First-principles data

At the DFT-LDA level, a neutral S vacancy (next to 3 Cd and 1 Hg) in Cd2HgS2Se [Cm] (36-atom cell) shows a mean outward relaxation of the nearest neighbours around the defect of -0.346 Å and a maximum change in position of a host atom of 1.219 Å.
At the DFT (PBE) level, a (100) slab of Al2GaSb2As [Imm2, no. 44] (10.7 Å thick) shows a CBM depth below vacuum of 4.2 eV.